HISS gives chlorine interstitial (Cl_i) in a-InGaZnO<sub>4</sub> quenched at a rate of 270 K/ps (averaged over sites, Fermi level at E<sub>C</sub>, chemical potential from ½Cl<sub>2</sub>) (remark: a learned potential made the glass; not checked against measurements) a formation energy (charge -1) of -1.64 eV. HISS gives an undercoordinated Si atom with a dangling bond and bonds to one O and two Si near the dielectric-semiconductor interface in model 2 of the HfO<sub>2</sub>/SiO<sub>2</sub>/Si(001) stack (0.5 Å into the Si from interface 1, the upper (001) face of Si against SiO2, total charge +1, reaction: Si-H + H in a bond of the channel → bare Si + H2) (remark: one path at one site in one model; the same calculation in HSE06 missed its lab check) an energy of the initial state relative to the neutral dangling bond alone, H2 in the gas and a hole at the valence edge of Si of -0.96 eV, an energy of the transition state relative to the neutral dangling bond alone, H2 in the gas and a hole at the valence edge of Si of 0.38 eV and an energy of the final state relative to the neutral dangling bond alone, H2 in the gas and a hole at the valence edge of Si of -0.44 eV. r2SCAN meta-GGA gives an O atom (bonded to 3 In; 2.95 Å from the defect) at an O vacancy (charge 0; the missing O was bonded to 3 In; nearest metals In at 1.5 Å, In at 2.0 Å, In at 2.3 Å, In at 3.4 Å and In at 3.6 Å) in a-In<sub>2</sub>O<sub>3</sub> (remark: not checked against measurements; a learned potential made the glass; it may ionize in a larger cell; with the core hole its sign may differ) an initial-state O 1s binding-energy shift (relative to its element's mean in the defect-free film) of -0.05 eV and an initial-state O 1s binding-energy shift (relative to the same atom without the defect) of 0.09 eV. ωB97X-D3(BJ) predicts that gaseous GeMe3(NCO) (name: (isocyanato)trimethylgermane) has a Ge-C distance (center to ligand) of 1.941 Å, a Ge-N distance of 1.856 Å, a C-Ge-C angle of 113 degrees, a smallest C-Ge-N angle of 105 degrees and a largest C-Ge-N angle of 107 degrees. optB88-vdW//r²SCAN+rVV10 predicts that H2O adsorbed on a full inhibitor layer of methanesulfonic acid (bound by MeSO3H + OH* → CH3SO3* + H2O; 4.2 per nm²) on a-HfO<sub>2</sub> with a surface OH coverage of 6.7 per nm² (supercell area of 1.19 nm²) (remark: r2SCAN+rVV10 missed its lab check on layers' densities and losses; one patch of a glass that a learned potential made) has a molecular adsorption energy (negative if bound) of -0.89 eV. r2SCAN meta-GGA predicts that In vacancy with added H near the amorphous HfO<sub>2</sub>/amorphous In<sub>2</sub>O<sub>3</sub> interface (within non-crystalline In<sub>2</sub>O<sub>3</sub>, 3.0 Å from interface no. 1) (remark: one site in one model; this method missed its lab check) has a O-H bond length (charge state +4) of 0.976 Å, a harmonic O-H stretch wavenumber (charge state +4) of 3553 cm-1, an anharmonic O-H stretch wavenumber (charge state +4) of 3334 cm-1, a harmonic O-D stretch wavenumber (charge state +4) of 2587 cm-1 and an anharmonic O-D stretch wavenumber (charge state +4) of 2471 cm-1. PBE0-D3(BJ)//ωB97X-D3(BJ) predicts that the gas-phase DEA reaction GeFBr<sub>3</sub> + e⁻ → GeBr<sub>3</sub>⁻ + F (remark: not checked against measurements) has a thermochemical threshold energy at 0 K of 1.01 eV. PBE0-D3(BJ) on r²SCAN+rVV10 geometries gives the reaction Si-O + H2O → Si-OH + H-O of one molecule with one Si-O bond in amorphous Si<sub>36</sub>O<sub>75</sub>H<sub>6</sub> cell representing SiO<sub>2</sub> with one OH per six silicon atoms (bond with min. E<sub>TS</sub> among those tested) (remark: barely checked against measurements; the glass is a bond-switching model; probably about 0.2 eV too low, to judge by coupled cluster on molecules) an activation barrier (from the molecule's lowest state beside the bond) of 0.71 eV. r²SCAN+rVV10 predicts that zinc blende Al0.75Sc0.25N with Ga on 25% of the cation sites (stress-free, one quasi-random Al24Sc12Ga12N48 cell) (remark: not checked against measurements) has an energy relative to the wurtzite phase of 84.2 meV per formula unit. r2SCAN meta-GGA predicts that ordered B-for-Al substitution (1 per 6 Al sites) in aluminum nitride (AlN) (space group P6<sub>3</sub>mc) (wurtzite phase, neutral Al<sub>5</sub>BN<sub>6</sub> cell with P31m symmetry, under uniaxial tensile stress in the [0001] direction) (remark: past the peak, where the crystal may have given way) has a strain energy (at 9.1% tensile strain) of 86.9 meV/atom. RPBE gives an N DB with three Ga back bonds near the SiO<sub>2</sub>/GaN interfaces on the polar faces (1.0 Å into the GaN from interface 2, the N face, (000-1), of GaN against SiO2, total charge 0, reaction: N• + H2 → N-H + H) (remark: one path at one site in one model; the products have a lower arrangement; not checked against measurements) an energy of the final state relative to the neutral dangling bond alone and H2 in the gas of 0.63 eV. ωB97M-V//ωB97X-D3(BJ) predicts that gaseous TaEtCl (name: chloro(ethyl)tantalum) (remark: not checked against measurements; a ground state's spin is unsure) has a vertical ionization energy of 7.34 eV, an adiabatic ionization energy (the cation is rearranged) of 7.03 eV, a vertical electron affinity of 0.73 eV, an adiabatic electron affinity of 0.76 eV and an anion vertical detachment energy of 1.36 eV. PBEsol ΔSCF on r²SCAN+rVV10 geometries gives an F atom (in F4Mo; bonded to Mo, and to W of the surface; one of 3 alike) of reacted MoF6 (split into F4Mo (on W) and 2 × F (on W)) on pristine tungsten (110) substrate (coverage 0.88 × 10¹⁴ cm⁻²) (remark: not checked against measurements; other products may be lower) a core-level F 1s binding-energy shift (relative to F bonded to Mo in gaseous MoF6, after adding the adsorbate-free surface's work function) of -3.51 eV. transition-state theory on r²SCAN+rVV10 predicts that the reaction SiMe(NMe2)3 → C7H20N3Si* + H* (by C-H scission; SiMe(NMe2)3 = tris(dimethylamino)(methyl)silane) on bare Mo(110) (1.12 nm² cell, gas at 10 Pa) (remark: this method missed its lab check on sticking probabilities; with estimated vibrations) has a log10 of the prefactor of the reaction from the adsorbed state in s⁻¹ (250 °C) of 12.7 and a log10 of the rate constant of the reaction from the adsorbed state in s⁻¹ (250 °C) of 9.7. r²SCAN on PBEsol geometries predicts that Ti randomly substituted for Si in titanium silicide (TiSi<sub>2</sub>) (space group Fddd) (9% of Si sites, equivalent to 6.2 per 100 total lattice sites) has a rough share of the projected density of states at the Fermi level (on Ti) of 88 % and a rough share of the projected density of states at the Fermi level (on Si) of 12 %. r²SCAN+rVV10 gives gadolinium-doped Hf<sub>0.5</sub>Zr<sub>0.5</sub>O<sub>2</sub> in the polar Pca2_1 phase, Gd on 6.25% of cation sites with compensating V_O on 1.56% of O sites (Hf<sub>15</sub>Zr<sub>15</sub>Gd<sub>2</sub>O<sub>63</sub> SQS (one configuration), (001) film strained biaxially by 0%, collective polarization reversal with role reversal of polar and spacer layers) (remark: this method missed its lab check; real films switch at far lower fields) an intrinsic coercive field from the path's steepest slope (forward) of 10.9 MV/cm and an intrinsic coercive field from the path's steepest slope (backward) of 7.2 MV/cm. r2SCAN meta-GGA gives a pair made of silicon at the hafnium position and silicon at the hafnium position (Si<sub>Hf</sub>–Si<sub>Hf</sub>) in hafnium zirconium oxide (HfZrO<sub>4</sub>) (space group Pc) (ferroelectric orthorhombic phase with alternating (001) planes of Hf and Zr, q = 0) (remark: such values missed their lab check) an initial-state O 1s binding-energy shift from the perfect crystal (one atom 3.7 Å from the defect's centre, the higher in value of 2 sorts there) of 0.05 eV, an initial-state O 1s binding-energy shift from the perfect crystal (one atom 4.9 Å from the defect's centre) of 0.09 eV and an initial-state O 1s binding-energy shift from the perfect crystal (one atom 5.9 Å from the defect's centre) of -0.31 eV. r²SCAN-D4//ωB97X-D3(BJ) predicts that the gas-phase dissociative electron attachment e⁻ + MgH(NHMe) → Mg(NHMe)⁻ + H (remark: not checked against measurements) has a thermochemical threshold energy at 0 K of 1.87 eV. LAK on r²SCAN geometries predicts that an O atom (bonded to 3 Ga; 3.36 Å from the defect) at interstitial H (charge +1; as a hydroxyl; nearest metals Ga at 2.3 Å, Ga at 2.4 Å, Zn at 2.4 Å, Ga at 2.7 Å and Ga at 2.8 Å) in amorphous Ga-Zn oxide (Ga:Zn = 5:1) (remark: such values missed their lab check; a learned potential made the glass) has a quadrupole coupling C_Q of ¹⁷O of 3.11 MHz. HSE06 hybrid DFT gives carbon in an interstitial position (C<sub>i</sub>) in monoclinic ZrO<sub>2</sub> (space group P2<sub>1</sub>/c) (charge +1, spin 1/2, about C1 symmetry, nucleus: O with 1 C at 1.40 Å and 3 Zr at 2.18 to 2.35 Å, 1.4 Å from the atom with the most spin) (remark: this charge is never the stable one) an isotropic ¹⁷O hyperfine coupling a of -11.8 MHz, an axial ¹⁷O hyperfine coupling b (A∥ = a + 2b) of -14.6 MHz, a quadrupole coupling eQVzz/h of ¹⁷O of -6.65 MHz, a field-gradient asymmetry η of 0.31, a net spin on the atom (in its Voronoi cell) of 0.088 electrons and a net s spin on the atom (in its PAW sphere) of 0.001 electrons. ωB97M-V//ωB97X-D3(BJ) predicts that dissociative electron attachment to gas-phase RuF2Cl2 yielding Cl⁻ and RuF2Cl (remark: not checked against measurements; a ground state's spin is unsure) has a thermochemical threshold energy at 0 K of -1.52 eV. r²SCAN molecular dynamics gives one impact of a neutral 25 eV Ar atom on single-layer MoS<sub>2</sub> nanosheet (incident along the normal, aimed at a point 0.1 Å from the middle of the widest gap between the top atoms, on a line that passes 1.73 Å from S at the top and 1.87 Å from S at the top, slab at 0 K, at the moment of the greatest force on the projectile) (remark: one trajectory, not a mean) a force on the projectile of 13.9 eV/Å, a distance from the projectile to the nearest S atom of 2.01 Å, a depth of the projectile (below the host's highest atom, negative above it) of -0.69 Å and a kinetic energy of the projectile of 12.31 eV. DFT (PBEsol) gives wurtzite AlN with Sr on 4.17% of the cation sites and Sn on 4.17% of the cation sites (stress-free, one quasi-random Al44Sr2Sn2N48 cell, single domain) (remark: not checked against measurements) a piezoelectric constant e33 of 1.60 C/m², a piezoelectric constant e31 of -0.59 C/m², a piezoelectric constant e15 of -0.39 C/m² and a piezoelectric constant e31,f of a clamped film of -1.12 C/m². r²SCAN with HSE06 band edges gives hydrogen at the sulfur position (H<sub>S</sub>) in zincblende CdS (space group F-43m) (best-case growth conditions for incorporation, μ_H = -0.71 eV and μ_S = -1.61 eV with the elemental standard states as zero) (remark: not checked against measurements) a formation energy with Fermi level at valence band top (charge +1) of 0.37 eV, a formation energy with Fermi level at valence band top (charge -1) of 4.57 eV and a formation energy with Fermi level in mid gap of 1.43 eV. rev-vdW-DF2 predicts that the HCHO adsorbate on the Al/Co-terminated CoAl(110) facet (remark: this method missed its lab check on binding energies) has a harmonic free energy of adsorption at 10 Pa (200 °C) of -0.44 eV, a harmonic free energy of adsorption at 10 Pa (300 °C) of -0.18 eV and a harmonic free energy of adsorption at 10 Pa (400 °C) of 0.09 eV. ωB97M-V/SMD//B3LYP-D4 with 12 explicit outer waters and a learned potential's vibrations gives the aqueous conversion of [PbCl2(H2O)] (trigonal pyramidal, singlet) to [PbCl2(H2O)3] (square pyramidal, singlet) (any H2O consumed or released counted as liquid water) (remark: not checked against measurements; unsure by about 10 kJ/mol) a standard Gibbs energy change at 25 °C of 1.0 kJ/mol. scalar-relativistic Hartree-Fock predicts that the B–Sb pair (neutral atoms, isolated) (collision: head-on, energy: CM frame, electronic state: lowest found) (remark: not checked against measurements) has a distance of closest approach (at 1 eV) of 1.717 Å, a distance of closest approach (at 3 eV) of 1.607 Å, a distance of closest approach (at 10 eV) of 1.391 Å, a distance of closest approach (at 30 eV) of 1.132 Å, a distance of closest approach (at 100 eV) of 0.841 Å and a distance of closest approach (at 300 eV) of 0.618 Å. ωB97M-V/SMD//B3LYP-D4 predicts that the second intermediate in the aqueous cleavage of the Ti-N bond of Ti(OH)3-NHTi(OH)3 (a cluster model of the oxidised surface of a nitride of Ti) by H2SO4 (3 further explicit waters, etchant at 1 mol/L, its parts already together, a path on which the metal first binds the new group; at this point: with the bond whole and a new group other than water on the metal) has a Ti-N Wiberg bond order (bond to the leaving group) of 0.52, an intrinsic atomic orbital charge on the central Ti of 1.46 e and an intrinsic atomic orbital charge on the leaving N of -0.91 e. B2GP-PLYP-D3(BJ)//ωB97X-D3(BJ) predicts that the gas-phase dissociation Ru(C6H6)(C4H6) → Ru(C6H6) + 1,3-C4H6 (ligand: butadiene) (remark: not checked against measurements) has a bond dissociation energy at 0 K of 3.91 eV. ωB97X-D3(BJ) predicts that the homogeneous gas-phase silylation step Si(CH<sub>3</sub>)<sub>4</sub> + SiH<sub>4</sub> → CH<sub>3</sub>Si(CH<sub>3</sub>)<sub>2</sub>SiH<sub>3</sub> + CH<sub>4</sub> has a reaction entropy at 298 K and 1 bar of 18.1 J/(mol K) and a zero-point contribution to the reaction enthalpy of 4.5 kJ/mol. HSE06 on r²SCAN geometries gives an O atom (bonded to 3 Ga; 3.85 Å from the defect) at interstitial H (charge -1; as a hydroxyl; nearest metals Ga at 2.3 Å, In at 2.5 Å, In at 2.7 Å, In at 2.9 Å and Zn at 3.2 Å) in amorphous In-Ga-Zn oxide (In:Ga:Zn = 2:2:1) (remark: such values missed their lab check; a learned potential made the glass; metals trap two of the electrons, and in HSE06 such forms are almost never as stable as charge +1) a quadrupole coupling C_Q of ¹⁷O of 5.97 MHz. r²SCAN+rVV10 with PBEsol's Born charges and ε∞ gives anatase TiO2 ((100) film at +1% biaxial strain, space group Imma, the ideal anatase cell's axes, single domain at 0 K and fixed strain) (remark: this method missed its lab check) a permittivity between fields of ±1 MV/cm (normal to the film) of 52.6, a polarization induced by 1 MV/cm (normal to the film) of 4.57 μC/cm² and an energy density stored at 1 MV/cm (normal to the film) of 2.27 J/cm³.